Crystal & Space group & Theory & Remark & Result \\
\hline
orthorhombic PuSn$_2$ & Cmmm & DFT-HSE06 & doubtful: it relaxed to a cell whose proportions differ from the given one's by over 8% & mean density of states in a window of roughly ±0.4 eV centred on E$_F$ 0.538 states/eV per atom; maximum spin magnetic moment on a single atom 5.147 μ_B \\
tetragonal Au$_5$NiP & P4/mmm & vdW-DF3-opt1 & - & mean density of states in a window of roughly ±0.2 eV centred on E$_F$ 0.590 states/eV per atom \\
tetragonal Al$_3$InIr$_4$Rh$_4$Zn$_4$ & P$\bar{4}$2m & PBEsol+DMFT & - & largest long-lived d-shell local moment in the paramagnetic state 0.041 μ_B; max. instantaneous d moment 1.107 μ_B; quasiparticle mass enhancement factor m*/m$_b$ 1.052 \\
tetragonal BaNa$_4$Y$_4$ & I4/mmm & DFT-HSE06 & - & E$_f$ 0.38 eV per atom \\